DFT results

The etch step (*Si)GeHCl2 + H2O(g) → *SiH + GeHCl2(OH)(g) (H2O breaking the last Ge-Si back bond) on Si(111), with one H on each top Si atom (1.15 nm² cell) was studied in HSE06-D3(BJ)//r2SCAN+rVV10 with a ωB97M-V cluster correction (remark: r2SCAN+rVV10 missed its lab check on barriers), where its forward barrier from the adsorbed state equals 2.21 eV, its saddle-point energy relative to the separated-reactant asymptote equals 1.98 eV and its activation energy of the reverse reaction starting from the adsorbed products equals 1.91 eV. Within r2SCAN+rVV10, the reaction N-H* + Ru(dmpd)2 → N-Ru(dmpd)* + Hdmpd (Ru(dmpd)2 = bis(2,4-dimethylpentadienyl)ruthenium) on β-Si3N4(0001) with 6.0 OH and 6.0 NH per nm² (1.50 nm² cell) (remark: this method missed its lab check on barriers; a higher saddle may lie on the way; the slab has a lower form) is found to have an activation energy E_a referenced to the adsorbed state of 2.31 eV and a ΔE‡ relative to the separated reactants of 1.41 eV. The reaction SiCl2(g) + CH3* → CH2(SiHCl2)* (insertion in a surface bond) at a surface C atom at a step's edge on stepped 4H-SiC(0001) surface with bilayer steps, H-terminated except at the reaction site (H adsorbed on a neighbouring C atom, 2.62 nm² slab cell) was studied in r2SCAN+rVV10 (remark: not checked against measurements), where its E_a (relative to the adsorbed state) equals 1.98 eV, its ΔE_TS with reactants at infinite separation as reference equals 1.47 eV, its E_a,rev equals 3.09 eV and its energetic span of the reaction path (largest rise from any state to a later one) equals 1.98 eV. The etch step *Al + *NH2 + HI(g) → *Al-I + NH3(g) (HI turning NH2 into NH3) on NH2/NH3-terminated AlN(0001) (3:1 ratio, all topmost Al sites occupied) (supercell cross-section 1.00 nm²) was studied in HSE06-D3(BJ)//r2SCAN+rVV10 (remark: not checked against measurements; a higher saddle may lie on the way; the polar slab has an unscreened field; the saddle covers only a later part of the step; the saddle may be that of another motion), where its activation energy barrier with the start of the path taken as zero equals 0.40 eV and its saddle-point energy relative to the separated-reactant asymptote equals -0.19 eV. Within RPBE//r2SCAN+rVV10, the ligand transfer F* + Si(CH3)3(NMe2) → NMe2* + SiF(CH3)3, which hands NMe2 to a top Zn atom (originally bonded to 4 F and 1 O) on fluorinated wurtzite ZnO(10-10), with 11.9 F per nm² (1.34 nm² cell) (remark: r2SCAN+rVV10 missed its lab check on barriers; a higher saddle may lie on the way; a spin crossing wasn't calculated; the barrier may be largely the molecule's release from another site; the path was followed in a higher electronic state; the surface is metastable, as it has a lower form) is found to have an activation energy E_a, referenced to the adsorbed state of 1.96 eV and a saddle-point energy relative to the separated reactants of 1.53 eV. The reaction TiCl3* → TiCl2* + Cl* (further dissociation; following TiCl4 → TiCl3* + Cl*; the grafted Ti is bonded to three Rh of the surface) on bare Rh(111) (0.99 nm² cell) was studied in RPBE//r2SCAN+rVV10 (remark: not checked against measurements; its electronic state is in doubt; r2SCAN+rVV10's magnetism here may be an artefact), where its activation energy equals 0.44 eV and its E_a,rev equals -0.03 eV. The reaction H* + H* → H2(g) (recombinative desorption) at the two atoms of one dimer (Ge-H and Si-H) on H-covered Ge(001)-2×1 (periodic surface cell, 2.56 nm²) was studied in RPBE//r2SCAN+rVV10 (remark: r2SCAN+rVV10 missed its lab check on barriers; a higher saddle may lie on the way; other bonds change too; the surface rearranged as it relaxed), where its activation energy equals 2.00 eV and its reverse reaction barrier relative to the adsorbed product state equals 0.74 eV. Within rev-vdW-DF2//r2SCAN+rVV10, the reaction MoF6 → MoF5* + F* on wz-CoO(0001) with 5.7 bridging OH nm⁻², as a model of the native oxide on cobalt (simulation cell cross-section 1.40 nm²) (remark: r2SCAN+rVV10 missed its lab check on barriers; a higher saddle may lie on the way; a lower path may exist; includes a rearrangement of the surface; other bonds change too; the saddle may be that of another motion; this method nearly closes the oxide's gap) is found to have an activation energy E_a referenced to the adsorbed state of 0.26 eV.